First-principles data

formula; symmetry; case; theory; remark; result
polar orthorhombic ZrO2; -; Au-on-Zr substitution; DD-RSH-CAM; "spin-orbit coupling matters here, and is left out; less sure for a partly filled d or f shell"; "ε(+/0) − Ev 1.82 eV; Ec − ε(+/0) 4.65 eV; ε(0/-) − Ev 2.10 eV; Ec − ε(0/-) 4.37 eV; ε(-/2-) − Ev 3.24 eV; Ec − ε(-/2-) 3.23 eV"
Mo substituting for S in an isolated 2H-MoS2 monolayer biaxially compressed by 2%; -; -; DFT-HSE06; such values missed their lab check; "ε(+/0) − Ev 0.63 eV; Ec − ε(+/0) 1.87 eV; (+1/0) transition level referenced to vacuum -5.65 eV; ε(0/-) − Ev 1.69 eV; Ec − ε(0/-) 0.81 eV; (0/-1) transition level referenced to vacuum -4.59 eV"
InGaZnO4; P2/m; Li-on-Zn substitution, chemically ordered cations, lowest-energy relaxed structure in each charge state; DD-r2SCAN; not checked against measurements; "ε(0/-) − Ev 1.24 eV; pressure coefficient of the (0/-1) charge transition level with respect to the valence band edge -19 meV/GPa; pressure coefficient of the depth of the (0/-1) charge transition level below the conduction band edge 42 meV/GPa"
monoclinic HfO2; P21/c; interstitial Cu, net spin 0 μB at charge +3 and 1 μB at charge +2; DFT-HSE06; -; "ε(3+/2+) − Ev 0.59 eV; Ec − ε(3+/2+) 5.13 eV"
Ru atom inserted into amorphous SiBCN containing 8% H; -; averaged over the lowest-energy site in each cell; PBEsol on r2SCAN geometries; "not checked against measurements; the glass is a bond-switching model; the guest binds to a flaw of the glass in some cells; charge or spin leaves the guest in some cells"; "ε(2+/+) − Ev 0.29 eV; ε(+/0) − Ev 0.35 eV"
HfZrO4; Cmmm; interstitial H; DD-RSH-CAM; "a lower state may be missing; the carriers may be the host's own; this method missed its lab check"; "ε(+/-) − Ev 5.02 eV; Ec − ε(+/-) 1.43 eV"
In_ad on free-standing ML 2H-MoTe2; -; -; dielectric-dependent range-separated hybrid r2SCAN; such values missed their lab check; "ε(+/0) − Ev 1.18 eV; Ec − ε(+/0) 0.72 eV; (+1/0) transition level referenced to vacuum -4.22 eV"
free-standing 2H-MoSe2 monolayer with an Se interstitial inside the layer; -; -; DFT-HSE06; "the same atoms are lower as another defect; such values missed their lab check"; "ε(2+/+) − Ev -0.09 eV; Ec − ε(2+/+) 2.06 eV; (+2/+1) transition level referenced to vacuum -5.81 eV; ε(+/0) − Ev 0.62 eV; Ec − ε(+/0) 1.35 eV; (+1/0) transition level referenced to vacuum -5.10 eV"
monoclinic Ga2O3; -; As-on-O substitution, Wyckoff position 4i, 3-fold coordinated by Ga, average bond length 1.87 Å; r2SCAN with HSE06 band edges + a polaron self-interaction correction; "the host's gap may be too narrow; this method missed its lab check"; "ε(+/0) − Ev 3.17 eV; Ec − ε(+/0) 1.03 eV"
bixbyite In2O3; -; vanadium-on-In substitution, on In bonded to 6 O at 2.19 Å on average, magnetization 1 μB per cell at charge +1 and 2 μB per cell at charge 0; DFT-r2SCAN; "one charge would lose its carrier to a band; this method missed its lab check"; "ε(+/0) − Ev 1.95 eV; Ec − ε(+/0) -0.28 eV"
β-Si3N4; -; Rh-on-Si substitution, total magnetic moment 0 μB for q = +1 and 1 μB for q = 0; DFT-HSE06; -; "ε(+/0) − Ev 1.10 eV; Ec − ε(+/0) 4.67 eV"
4H-SiC; P63mc; interstitial Ti, net spin 2 μB at charge +2 and 3 μB at charge +1; DFT-r2SCAN; this method missed its lab check; "ε(2+/+) − Ev 1.49 eV; Ec − ε(2+/+) 1.12 eV"
substitutional Sn on the S site in a freestanding puckered SnS monolayer; -; -; r2SCAN+rVV10; "an unsure charge correction; such values missed their lab check"; "ε(-/2-) − Ev 1.69 eV; Ec − ε(-/2-) 0.18 eV; (-1/-2) transition level referenced to vacuum -3.27 eV"
diamond cubic Si; -; pair made of a substitutional Sn dopant and C at an interstitial site, ground-state structure at each charge state q; DD-r2SCAN; -; "ε(+/0) − Ev 0.30 eV; pressure coefficient of the (+1/0) charge transition level with respect to the valence band edge -7 meV/GPa; pressure coefficient of the depth of the (+1/0) charge transition level below the conduction band edge -10 meV/GPa"
Sn on In's site beside a vacancy of Se in free-standing monolayer InSe; -; -; r2SCAN+rVV10; such values missed their lab check; "ε(2+/+) − Ev -0.85 eV; Ec − ε(2+/+) 2.93 eV; (+2/+1) transition level referenced to vacuum -7.12 eV; ε(+/0) − Ev 0.92 eV; Ec − ε(+/0) 1.15 eV; (+1/0) transition level referenced to vacuum -5.35 eV"
tetragonal BaTiO3; -; Hf-on-Ba substitution; r2SCAN with HSE06 band edges + a hydrogenic model with r2SCAN's band mass; "the perfect host is probably unstable at 0 K; spin-orbit coupling matters here, and is left out; less sure for a partly filled d or f shell; the host's gap is unsure"; "ε(2+/+) − Ev 3.30 eV; Ec − ε(2+/+) 0.00 eV; ε(+/0) − Ev 3.31 eV; Ec − ε(+/0) 0.00 eV"
Ti adatom on freestanding monolayer 1T-HfS2; -; -; DFT-HSE06; "depends on the cell's size; a charge is only barely stable; such values missed their lab check"; "ε(0/-) − Ev 2.09 eV; Ec − ε(0/-) 0.09 eV; (0/-1) transition level referenced to vacuum -4.97 eV"
a vacancy of Te in free-standing monolayer 2H-WTe2; -; -; r2SCAN+rVV10 with spin–orbit coupling; such values missed their lab check; "ε(2+/0) − Ev -0.68 eV; Ec − ε(2+/0) 1.54 eV; (+2/0) transition level referenced to vacuum -5.27 eV; ε(0/-) − Ev 0.91 eV; Ec − ε(0/-) -0.06 eV; (0/-1) transition level referenced to vacuum -3.68 eV"
zinc blende GaSb; F-43m; P-on-Ga substitution; G₀W₀@r2SCAN + r2SCAN+rVV10 relaxation energies; "an unsure finite-size correction; a charge may not be stable; spin-orbit coupling matters here, and is left out; not converged with the cell's size; not checked against measurements"; ε(2+/+) − Ev 0.20 eV
substitutional C on the Se site in a freestanding puckered GeSe monolayer; -; -; DFT-HSE06; "the carrier is lower when delocalised; such values missed their lab check"; "ε(+/0) − Ev -0.22 eV; Ec − ε(+/0) 2.13 eV; (+1/0) transition level referenced to vacuum -5.34 eV"
Al7BN8; Cm; Y on Al's site, an ordered alloy, on the 4b site with 4 N neighbours at a mean 1.90 Å; r2SCAN with HSE06 band edges; "less sure for a partly filled d or f shell; the host's gap may be too narrow"; "ε(3+/2+) − Ev 0.66 eV; Ec − ε(3+/2+) 4.43 eV"
ferroelectric LiNbO3; -; Ge-on-Nb substitution; DFT-HSE06; "the host's gap is unsure; not checked against measurements"; "ε(3+/-) − Ev 1.52 eV; Ec − ε(3+/-) 3.71 eV"
wurtzite GaN; P6_3mc; Sb-on-N substitution, total magnetic moment 1 μB for q = +3 and 2 μB for q = +2; DFT-r2SCAN; "the spin is unsure; one charge would lose its carrier to a band; this method missed its lab check"; "ε(3+/2+) − Ev -0.46 eV; Ec − ε(3+/2+) 2.82 eV"
an extra Ru atom in amorphous GeSe2; -; mean over cells' lowest sites; r2SCAN+rVV10 on r2SCAN geometries; "not checked against measurements; a learned potential made the glass; the guest binds to a flaw of the glass in some cells; an electronic state is unsure; inside a band"; ε(2+/+) − Ev -0.20 eV
BN; F-43m; O at an interstitial site; DFT-HSE06; "a lower state may be missing; a charge may not be stable; the host's gap may be too narrow; this method missed its lab check"; "ε(0/2-) − Ev 5.63 eV; Ec − ε(0/2-) 0.16 eV"
substitutional N on the O site in amorphous In-Zn-O (In:Zn = 1:5); -; O site, d(O–Zn) = 1.94, 1.96, 1.96, 2.03 Å in the pristine structure; DFT-r2SCAN; "a learned potential made the glass; not checked against measurements, and a related check on crystals missed; one site in one model"; ε(+/-) − Ev 0.46 eV
substitutional Au on the W site in freestanding 2H-WS2 monolayer; -; -; dielectric-dependent range-separated hybrid r2SCAN; such values missed their lab check; "ε(+/0) − Ev 0.86 eV; Ec − ε(+/0) 2.07 eV; (+1/0) transition level referenced to vacuum -5.57 eV; ε(0/-) − Ev 1.87 eV; Ec − ε(0/-) 1.06 eV; (0/-1) transition level referenced to vacuum -4.56 eV"
α-AlF3; -; W at an interstitial site; DD-RSH-CAM; "a lower state may be missing; not converged with the cell's size; spin-orbit coupling matters here, and is left out; less sure for a partly filled d or f shell; the host's gap may be too wide; this method missed its lab check"; "ε(0/-) − Ev 12.20 eV; Ec − ε(0/-) 3.32 eV; ε(-/2-) − Ev 13.44 eV; Ec − ε(-/2-) 2.08 eV"
interstitial O in amorphous In-Ga oxide (In:Ga = 1:1); -; at a site where it rests at charge 0 as a peroxide ion, with O bonded to Ga at 1.95 Å, and O bonded to Ga at 1.92 Å, Ga at 1.96 Å; DFT-HSE06; "a learned potential made the glass; not checked against measurements, and a related check on crystals missed; one site in one model"; ε(0/2-) − Ev 1.82 eV
hexagonal La2O3; -; Zn-on-La substitution; r2SCAN with HSE06 band edges; "r2SCAN misplaces the host's 4f levels; the host's gap may be too narrow; the carriers probably lie mostly on the host's atoms; this method missed its lab check"; "ε(+/-) − Ev 1.21 eV; Ec − ε(+/-) 4.07 eV; ε(-/3-) − Ev 4.59 eV; Ec − ε(-/3-) 0.69 eV"
quartz (SiO2); P3_221; pair made of an As-on-Si substitution and an O-site vacancy, ground-state structure at each charge state q; DFT-HSE06; not checked against measurements; "ε(0/-) − Ev 5.32 eV; pressure coefficient of the (0/-1) charge transition level with respect to the valence band edge 43 meV/GPa; pressure coefficient of the depth of the (0/-1) charge transition level below the conduction band edge 62 meV/GPa"
zircon-type ZrSiO4; -; Zn-on-Zr substitution; DD-RSH-CAM; -; "ε(0/2-) − Ev 2.25 eV; Ec − ε(0/2-) 5.73 eV"